| Compound | Symmetry | Functional | Remark | Top optical phonon [cm-1] |
|---|---|---|---|---|
| NaC₄N₃ | No. 167 | r2SCAN meta-GGA | without LO-TO splitting | 2283 |
| LaSc(BO3)2 | R-3c | r2SCAN meta-GGA | without LO-TO splitting | 1246 |
| Ra7SrO8 | P4/mmm | r2SCAN+rVV10 | without LO-TO splitting | 444 |
| RbPdCrF6 | F-43m | PBE+U | without LO-TO splitting | 514 |
| K₂CoTe₂ | No. 72 | PBEsol+U | without LO-TO splitting | 210 |